Cs2KNaOAt2 (space group Immm); HSE06 (remark: doubtful: the cell and its end members may not have kept one structure); energy of mixing from Cs2Na2OAt2 and Cs2K2OAt2 in the I4/mmm structure -4.468 meV/atom